the reaction RhCp(CO)2* + O* → RhCp(CO)* + CO2* on Rh(111) precovered with 10.2 O per nm², 1.57 nm² cell by rev-vdW-DF2 (remark: this method missed its lab check on clean surfaces' barriers; the clean surface's cell may differ in width) → ETS(covered) − ETS(clean), both relative to the gas phase 1.65 eV
low-density amorphous InGaZnO₄ (5.24 g/cm³), Zn atom (bonded to 4 O; 3.20 Å from the defect) at interstitial H (charge +1; as a hydroxyl; nearest metals Ga at 2.4 Å, In at 2.6 Å, Zn at 3.2 Å, Zn at 3.4 Å and Ga at 3.8 Å) by HSE06 on r2SCAN geometries (remark: such values missed their lab check; a learned potential made the glass; the structure isn't a minimum in HSE06) → ⁶⁷Zn quadrupolar coupling constant C_Q 32.6 MHz
hydroxylated α-cristobalite SiO₂(101) with 4.9 single silanols per nm², reaction O-Zr(NMe2)3* + H → O-Zr(NMe2)2* + HNMe2 (ligand's removal by a hydrogen atom; following O-H* + Zr(NMe2)4 → O-Zr(NMe2)3* + HNMe2; the grafted Zr is bonded to one O and one OH of the surface), cell cross-section 1.63 nm² parallel to the surface by ωB97M-V//r2SCAN+rVV10 (remark: not checked against measurements; a lower path may exist) → ETS relative to separated reactants -0.25 eV
LiAl in Fd3̄m, cubic, V_Li-V_Al divacancy by RPBE (remark: not checked against measurements; its lowest form is 2 × Li vacancy plus Li on Al's site) → binding energy Eb for 2 × Li vacancy and Li on Al's site (> 0 is attractive) -0.21 eV
clean Mo(110) surface, TaCl5 adsorbed on a full inhibitor layer of (dimethylamino)trimethylsilane (bound by SiMe3(NMe2) → SiC5H14N* + ½ H2; 2.0 per nm²), less one molecule per cell,, cell footprint 1.54 nm² by r2SCAN+rVV10 (remark: not checked against measurements) → E_ads of the molecule (negative = bound) -4.93 eV
amorphous Ga2O3, interstitial H (charge 0; as a hydroxyl; nearest metals Ga at 2.2 Å, Ga at 2.6 Å, Ga at 2.7 Å, Ga at 2.7 Å and Ga at 2.7 Å) by LAK on r2SCAN geometries (remark: not checked against measurements; a learned potential made the glass; this form is never the stable one in HSE06) → overall ESR hyperfine broadening from In, Ga and H nuclei (standard deviation σ) 134.7 mT, RMS field spread σB of the whole In, Ga and H EPR hyperfine pattern about its center of gravity (largest single-nucleus contribution excluded) 4.1 mT, unpaired-spin participation ratio relative to the cell size (about 180 atoms) 0.021
amorphous In-Ga-Zn oxide (In:Ga:Zn = 1:1:2), O atom (bonded to 1 In, 1 Ga and 1 Zn; to 2 In, 1 Ga and 1 Zn without the defect; 2.63 Å from the defect) at an O vacancy holding one H (charge -1; as H on metal; the missing O was bonded to 1 In, 1 Ga and 2 Zn; nearest metals In at 1.7 Å, In at 2.1 Å, Zn at 2.2 Å, Ga at 2.7 Å and Zn at 3.2 Å) by HSE06 on r2SCAN geometries (remark: such values missed their lab check; a learned potential made the glass; metals trap two of the electrons, and in HSE06 such forms are almost never as stable as charge +1; includes a lasting rearrangement of the glass; the sign means little, as η is near 1) → oxygen-17 quadrupolar coupling C_Q 3.69 MHz
bare Co(0001), ordered monolayer of the thiol C12H23F3S (R-SH → RS* + ½ H2, R = 12,12,12-trifluorododecyl), 4.76 molecules per nm², 1 per cell by BEEF-vdW on rev-vdW-DF2 geometries (remark: this kind of calculation missed its lab check; such changes were mostly too negative) → Φ_coated − Φ_uncoated -0.05 eV
the reaction MoONCl3* → MoOCl3* + N* on Mo/N-terminated β-Mo2N(001) by r2SCAN+rVV10//rev-vdW-DF2 (remark: the same calculation in rev-vdW-DF2 missed its lab check; the saddle has no imaginary mode on a rigid slab; the program warned about an electronic state) → transition-state energy relative to the adsorbed reactant 1.69 eV
amorphous GaZnO_x (Ga/Zn = 1/2), O atom (bonded to 2 Ga and 1 Zn at 1.85 to 2.01 Å), defect-free quenched configuration #2 by r2SCAN with semicore states (remark: such values missed their lab check; a learned potential made the glass) → oxygen-17 quadrupolar coupling C_Q 4.96 MHz
surface decomposition of CH₃NCH₂* to CH₃NCH* + H* on the Al termination of Al₃Ta(110) by harmonic transition-state theory on RPBE//rev-vdW-DF2 → 200 °C forward rate constant, log10(k/s⁻¹) 4.5, 300 °C forward rate constant, log10(k/s⁻¹) 6.1, 400 °C forward rate constant, log10(k/s⁻¹) 7.2, log10 of the reactive uptake coefficient per gas-surface collision at T = 300 °C -6.6
bond scission of adsorbed CH₃CH(CH₃)CH₂CH(CH₃)CH₃ that gives CH₃CH(CH₃)CH₂C(CH₃)CH₃* and H* on ruthenium (0001) by r2SCAN+rVV10//rev-vdW-DF2 (remark: not checked against measurements) → reaction energy with each species adsorbed separately -0.08 eV